Computed values

[r2SCAN+rVV10] Na4MgWO6 in C2: magnetization M = 0.00 Bohr magnetons per atom
[r2SCAN+U] ZnSc2CrO6 in Pmc2_1 (remark: the magnetic order is undecided): magnetization M = 0.20 Bohr magnetons per atom
[r2SCAN+rVV10] Pb2F3 in P6_3/mmc: magnetization M = 0.00 Bohr magnetons per atom
[r2SCAN+U] NiSi2O5 in P-1: magnetization M = 0.00 Bohr magnetons per atom
[r2SCAN+rVV10] Cu3Nb2N3S in P63/mmc: magnetization M = 0.00 Bohr magnetons per atom
[r2SCAN+rVV10] Al5BiP4 in Cc: magnetization M = 0.00 Bohr magnetons per atom
[r2SCAN+U] Sr2FeCrO5 in P6_3/mmc: magnetization M = 0.00 Bohr magnetons per atom
[HSE] CsFeO2 in P2_12_12_1: magnetization M = 0.00 Bohr magnetons per atom
[r²SCAN] Mn5AgGe4 in Cm (remark: the magnetic order is undecided): magnetization M = 0.00 Bohr magnetons per atom
[r2SCAN+rVV10] Zn2SnSiN4 in P2_1: magnetization M = 0.00 Bohr magnetons per atom
[r²SCAN] SrTaVO6 in P2_1/c: magnetization M = 0.00 Bohr magnetons per atom
[r2SCAN+rVV10] Mg2Ti(CN2)N2 in P-3m1: magnetization M = 0.00 Bohr magnetons per atom
[r²SCAN] CaCo2B2N in I4/mmm: magnetization M = 0.00 Bohr magnetons per atom
[r²SCAN] strontium dibromide in P4_2/mnm: magnetization M = 0.00 Bohr magnetons per atom
[r²SCAN] Sm6Fe2Ga in Immm (remark: 4f moments left out): magnetization M = 0.00 Bohr magnetons per atom
[r²SCAN] InSi6 in Cmcm: magnetization M = 0.00 Bohr magnetons per atom
[r²SCAN] YRu2O6 in P-31m: magnetization M = 0.00 Bohr magnetons per atom
[r²SCAN] Y2Ge3N4 in Pma2: magnetization M = 0.00 Bohr magnetons per atom
[r²SCAN] Nb5Fe4Pd in C2/m: magnetization M = 0.64 Bohr magnetons per atom
[r2SCANh] MnRuIrBe in P4mm (remark: the magnetic order is undecided): magnetization M = 0.66 Bohr magnetons per atom
[r2SCAN+rVV10] HoMnPS in Cmc21 (remark: 4f moments left out): magnetization M = 0.00 Bohr magnetons per atom
[r²SCAN] trimanganese silicide in Pm-3m: magnetization M = 0.39 Bohr magnetons per atom
[MS2] HfNb3S2 in P4mm: magnetization M = 0.00 Bohr magnetons per atom
[r2SCAN+rVV10] NdPd3H4 in P4mm (remark: 4f moments left out): magnetization M = 0.00 Bohr magnetons per atom
[HSEsol] Cs2ErInBr6 in P21/c (remark: 4f moments left out): magnetization M = 0.00 Bohr magnetons per atom
[r²SCAN] InAlTe3 in Cc: magnetization M = 0.00 Bohr magnetons per atom
[r²SCAN] InAlN2 in Pca2_1: magnetization M = 0.00 Bohr magnetons per atom
[r²SCAN] YRhZnSi in P4/nmm: magnetization M = 0.00 Bohr magnetons per atom
[r²SCAN] Ni4Si3 in Cmcm: magnetization M = 0.00 Bohr magnetons per atom
[r²SCAN] TaCoRu2 in P4/mmm: magnetization M = 0.77 Bohr magnetons per atom
[HSE] Na2Se2O7 in P-1: magnetization M = 0.00 Bohr magnetons per atom
[optB86b-vdW] HgIn2Te4 in R-3m: magnetization M = 0.00 Bohr magnetons per atom